{"formula": "Y4AgSeS2", "sg": "P2/m", "case": "neutral Ag-on-Se antisite, 32-atom cell", "xc": "r²SCAN", "average DOS within approximately ±0.4 eV of the Fermi level [states/eV per atom]": 0.514}
{"formula": "VTa2NbC4", "sg": "I-4m2", "xc": "PBEsol", "average DOS within approximately ±0.4 eV of the Fermi level [states/eV per atom]": 0.443}
{"formula": "CaCu4As2", "sg": "R-3m, no. 166", "xc": "r²SCAN+SOC", "average DOS within approximately ±0.4 eV of the Fermi level [states/eV per atom]": 0.197}
{"formula": "Mg8Pd2Sn3", "sg": "Cmmm, no. 65", "xc": "TM", "average DOS within approximately ±0.4 eV of the Fermi level [states/eV per atom]": 0.328}